{"compound": "Cs3NaGa4Te6", "space_group": "C2/m", "method": "r2SCANh", "computed Eg^dir [eV]": 1.78, "D_calc [g/cm3]": 4.77}
{"compound": "NbCrCo2", "space_group": "P4/mmm", "method": "r2SCAN", "maximum atomic magnetic moment μ_max [Bohr magnetons]": 2.64, "magnetization [T]": 1.11, "absolute DOS spin polarization at EF [%]": 73, "energy by which FM order is favored over the best competing order [meV per magnetic atom]": 77}
{"compound": "triclinic Au6AlP3", "space_group": "P-1", "method": "r2SCAN+rVV10", "cell volume per atom [Å³ per atom]": 18}
{"compound": "hexagonal ZrNb4N6", "space_group": "P6322", "system": "NM calculation", "method": "r2SCAN", "cell volume per atom [Å³ per atom]": 11}